{"formula": "(111)-oriented CoSi2 with a bare surface ending in the atomic planes Si, Co, Si", "case": "S atom (bonded to H and C, and to Co of the surface) of intact adsorbed EtSH, coverage 0.91 per nm²", "xc": "RPBE ΔSCF on r2SCAN+rVV10 geometries", "remark": "its lab check passed, but had no case like this", "S 2p3/2 binding energy (referenced to the Fermi level, calibrated to one measured line) [eV]": 163.57}
{"formula": "low-cristobalite SiO2 (101) facet terminated by single silanols at 4.9/nm²", "case": "S atom (bonded to O and Si of the surface) of reacted atomic S (turned into HOS (with OH from the slab, on Si)), coverage 0.61 per nm²", "xc": "PBEsol ΔSCF on r2SCAN+rVV10 geometries", "remark": "its lab check passed, but had no case like this; other products may be lower", "binding energy Eb of the sulfur 2p3/2 level with respect to the vacuum level of the surface without adsorbates (calibrated to one measured line) [eV]": 169.54}
{"formula": "pristine monoclinic ZrO2(-111)", "case": "S atom (in SH; bonded to H, and to Zr of the surface) of reacted H2S (split into SH (on Zr) and H (on O)), coverage 0.75 per nm²", "xc": "r2SCAN ΔSCF on r2SCAN+rVV10 geometries", "remark": "its lab check passed, but had no case like this; other products may be lower", "binding energy Eb of the sulfur 2p3/2 level with respect to the vacuum level of the surface without adsorbates (calibrated to one measured line) [eV]": 166.61}
{"formula": "adsorbate-free Rh(111)", "case": "S atom (in OS; bonded to O, and to 3 Rh of the surface) of reacted SOCl2 (split into OS (on Rh) and 2 × Cl (on Rh)), coverage 1.01 per nm²", "xc": "r2SCAN ΔSCF on r2SCAN+rVV10 geometries", "remark": "other products may be lower", "S 2p3/2 binding energy (referenced to the Fermi level, calibrated to one measured line) [eV]": 163.92}